First-principles data

Within r²SCAN+rVV10, a free-standing (110) film of 8 cation layers cut from monoclinic (P21/c) HfO2 (with 3 × (O replaced by NH) on each face per 38 Å² cell) (remark: not checked against measurements) is found to have a mean bond length of NH bound to 3 cations (at the surface) of 2.21 Å, a mean Bader charge of NH bound to 3 cations (at the surface) of -1.21 e, a mean bond length of NH2 bound to 2 cations (at the surface) of 2.28 Å, a mean Bader charge of NH2 bound to 2 cations (at the surface) of -0.65 e, a mean bond length of O bound to 3 cations (at the surface) of 2.13 Å and a mean Bader charge of O bound to 3 cations (at the surface) of -1.32 e.

Within r²SCAN+rVV10, a substrate-free ZrO$_2$ film with a thickness of 8 cation layers, cut parallel to the (101) plane of the polar Pca21 crystal (polar along c, each face with 3 NH in place of 3 O per 37 Å² surface cell, polarity labels refer to the as-cut slab) (remark: not checked against measurements; the film left that phase as it relaxed, and what it became depends on the search) is found to have a mean bond length of NH bound to 3 cations (at the polarization's negative face) of 2.26 Å, a mean Bader charge of NH bound to 3 cations (at the polarization's negative face) of -1.21 e, a mean bond length of NH2 bound to 2 cations (at the polarization's negative face) of 2.43 Å, a mean Bader charge of NH2 bound to 2 cations (at the polarization's negative face) of -0.69 e, a mean bond length of O bound to 3 cations (at the polarization's negative face) of 2.13 Å and a mean Bader charge of O bound to 3 cations (at the polarization's negative face) of -1.33 e.

a free-standing (11-20) film of 10 cation layers cut from wurtzite (P63mc) GaN (with 4 H2O taken up on each face per 29 Å² cell) was studied in r²SCAN+rVV10 (remark: not checked against measurements), where its mean bond length of NH bound to 3 cations (inside the film) equals 1.95 Å and its mean Bader charge of NH bound to 3 cations (inside the film) equals -1.06 e.

Within r²SCAN+rVV10, a substrate-free Hf$_{0.5}$Zr$_{0.5}$O$_2$ film with a thickness of 8 cation layers, cut parallel to the (101) plane of the polar Pca21 crystal (c-axis polarization, plane-by-plane Hf/Zr alternation, top and bottom each with 1 NH in place of O per 37 Å² cell) (remark: not checked against measurements) is found to have a mean bond length of NH bound to 3 cations (at the polarization's positive face) of 2.28 Å, a mean Bader charge of NH bound to 3 cations (at the polarization's positive face) of -1.19 e, a mean bond length of O bound to 2 cations (at the polarization's positive face) of 2.00 Å, a mean Bader charge of O bound to 2 cations (at the polarization's positive face) of -1.26 e, a mean bond length of O bound to 3 cations (at the polarization's positive face) of 2.12 Å and a mean Bader charge of O bound to 3 cations (at the polarization's positive face) of -1.32 e.